DFT results

At the LAK on r²SCAN geometries level, an O atom (bonded to 1 In and 3 Zn; 3.22 Å from the defect) at interstitial H (charge -1; as H on metal; nearest metals Zn at 1.8 Å, In at 2.0 Å, Zn at 2.1 Å, Ga at 3.1 Å and Ga at 3.4 Å) in non-crystalline InGaZnO4 formed by cooling at 3 kelvin per picosecond (remark: such values missed their lab check; a learned potential made the glass; usually not the lowest form at this charge; includes a lasting rearrangement of the glass) shows a ¹⁷O quadrupole coupling constant (C_Q) of -0.94 MHz.
According to r²SCAN with semicore states, an O atom (bonded to 1 In and 2 Zn at 1.89 to 2.04 Å) in amorphous phase of In-Ga-Zn-O with 3:1:2 cation stoichiometry (sample 1, generated by quenching, no defect introduced) (remark: such values missed their lab check; a learned potential made the glass) has a ¹⁷O quadrupole coupling constant (C_Q) of 4.21 MHz.
According to DFT (r2SCAN), an O atom (bonded to 2 In and 2 Zn; 2.75 Å from the defect) at an O vacancy holding one H (charge +1; as H on metal; the missing O was bonded to 3 In and 1 Zn; nearest metals Zn at 2.2 Å, In at 2.2 Å, In at 2.3 Å, In at 2.3 Å and Zn at 3.4 Å) in amorphous indium-zinc oxide (2:1 In:Zn) (remark: such values missed their lab check; a learned potential made the glass) has a ¹⁷O quadrupole coupling constant (C_Q) of -2.95 MHz and an EFG asymmetry parameter η of 0.31.
According to HSE06 on r²SCAN geometries, an O atom (bonded to 2 Ga and 1 Zn; 2.33 Å from the defect) at interstitial H (charge -1; as a hydroxyl; nearest metals Ga at 2.3 Å, Zn at 2.4 Å, Ga at 2.5 Å, Ga at 2.6 Å and Ga at 2.7 Å) in amorphous Ga-Zn oxide (Ga:Zn = 5:1) (remark: such values missed their lab check; a learned potential made the glass; metals trap two of the electrons, and in HSE06 such forms are almost never as stable as charge +1; includes a lasting rearrangement of the glass) has a ¹⁷O quadrupole coupling constant (C_Q) of 6.14 MHz.
According to LAK on r²SCAN geometries, an O atom (bonded to 2 Ga; 3.74 Å from the defect) at an O vacancy holding two H (charge +2; as one H on metal and a hydroxyl; the missing O was bonded to 2 In, 1 Ga and 1 Zn; nearest metals Ga at 1.9 Å, Zn at 2.4 Å, In at 2.7 Å, In at 3.0 Å and In at 3.7 Å) in amorphous In-Ga-Zn oxide (In:Ga:Zn = 3:2:1) (remark: such values missed their lab check; a learned potential made the glass) has a ¹⁷O quadrupole coupling constant (C_Q) of 5.06 MHz.
At the LAK on r²SCAN geometries level, an O atom (bonded to 3 In and 1 Zn; 2.62 Å from the defect) at an O vacancy holding two H (charge +2; as one H on metal and a hydroxyl; the missing O was bonded to 3 In and 1 Ga; nearest metals Ga at 1.8 Å, In at 2.3 Å, In at 2.3 Å, In at 2.3 Å and In at 3.5 Å) in amorphous phase of In-Ga-Zn-O with 5:1:3 cation stoichiometry (remark: such values missed their lab check; a learned potential made the glass) shows a ¹⁷O quadrupole coupling constant (C_Q) of -3.10 MHz.
At the HSE06 on r²SCAN geometries level, an O atom (neighbours Zn at 2.06 Å (which has 4 O), In at 2.11 Å (5 O), In at 2.13 Å (5 O), In at 2.15 Å (6 O); 2.65 Å from the defect) at an O vacancy holding one H (charge +1; as H on metal; the missing O was bonded to 3 In and 1 Zn; nearest metals Zn at 2.0 Å, In at 2.2 Å, In at 2.2 Å, In at 2.7 Å and Zn at 3.3 Å) in amorphous indium-zinc oxide (1:1 In:Zn) (remark: such values missed their lab check; a learned potential made the glass; the sign means little, as η is near 1) shows a ¹⁷O quadrupole coupling constant (C_Q) of 2.83 MHz and an EFG asymmetry parameter η of 0.93.
At the DFT (r2SCAN) level, an O atom (bonded to 2 In and 1 Zn; 3.04 Å from the defect) at an O vacancy holding two H (charge +2; as one H on metal and a hydroxyl; the missing O was bonded to 2 Ga and 1 Zn; nearest metals Ga at 1.8 Å, Ga at 1.9 Å, Zn at 2.1 Å, Ga at 2.5 Å and Ga at 3.7 Å) in amorphous phase of In-Ga-Zn-O with 2:1:1 cation stoichiometry (remark: such values missed their lab check; a learned potential made the glass) shows a ¹⁷O quadrupole coupling constant (C_Q) of 5.67 MHz and an EFG asymmetry parameter η of 0.32.
According to DFT (r2SCAN), an O atom (bonded to 2 In and 1 Ga at 1.87 to 2.22 Å) in amorphous In-Ga-Zn oxide (In:Ga:Zn = 10:1:1) (defect-free, quenched sample 1) (remark: such values missed their lab check; a learned potential made the glass) has a ¹⁷O quadrupole coupling constant (C_Q) of 6.60 MHz and an EFG asymmetry parameter η of 0.37.
At the HSE06 on r²SCAN geometries level, an O atom (bonded to 1 In, 2 Ga and 1 Zn; 3.98 Å from the defect) at interstitial H (charge +1; as a hydroxyl; nearest metals Zn at 2.6 Å, In at 2.6 Å, In at 2.8 Å, Zn at 2.8 Å and Ga at 3.0 Å) in amorphous phase of In-Ga-Zn-O with 1:1:2 cation stoichiometry (remark: such values missed their lab check; a learned potential made the glass) shows a ¹⁷O quadrupole coupling constant (C_Q) of -3.91 MHz.
According to DFT (r2SCAN), an O atom (bonded to 4 Zn; 3.87 Å from the defect) at interstitial H (charge -1; as a hydroxyl; nearest metals Zn at 2.4 Å, Ga at 2.5 Å, Zn at 3.0 Å, In at 3.2 Å and Ga at 3.3 Å) in amorphous phase of In-Ga-Zn-O with 4:2:3 cation stoichiometry (remark: such values missed their lab check; a learned potential made the glass; it may ionize in a larger cell; metals trap two of the electrons, and in HSE06 such forms are almost never as stable as charge +1; includes a lasting rearrangement of the glass) has a ¹⁷O quadrupole coupling constant (C_Q) of 1.56 MHz and an EFG asymmetry parameter η of 0.59.
At the r²SCAN with semicore states level, an O atom (bonded to 3 In and 1 Ga at 1.89 to 2.33 Å) in amorphous indium-gallium oxide (3:1 In:Ga) (sample 3, generated by quenching, no defect introduced) (remark: such values missed their lab check; a learned potential made the glass) shows a ¹⁷O quadrupole coupling constant (C_Q) of 2.17 MHz.